Simulation summary

InGaPAs (P3m1), +2.25% uniaxial strain along [0001] by PBE => theoretical electronic band gap 0.00 eV
MoReSe4, sheet, -0.8% uniaxial strain in its plane, at right angles to a shortest lattice vector by r2SCAN => theoretical electronic band gap 0.00 eV
monoclinic Al₃BN₄ (Pm) by PBE => theoretical electronic band gap 4.17 eV
monoclinic BiSb₃SeTe₅ (Cm) by PBE+D3(BJ) (remark: doubtful: the gap is so narrow that the bands may be crossed or inverted) => theoretical electronic band gap 0.07 eV
monoclinic PbZn₃Se₂Te₂ (Cm), (010) biaxial strain, ε = +2.4% by HSE06@PBE => theoretical electronic band gap 1.52 eV
InSb3Se6, sheet by r²SCAN+D4 => theoretical electronic band gap 0.79 eV
rhombohedral ordered In₀.₅Ga₀.₂₅Al₀.₂₅As (R3m), [0001] axis strained uniaxially by -1.5% by PBEsol+D3 (remark: doubtful: so small a gap may close between the k-points) => theoretical electronic band gap 0.10 eV
tetragonal Li₂SbNbO₆ (P4/mmm) by PBEsol => theoretical electronic band gap 1.18 eV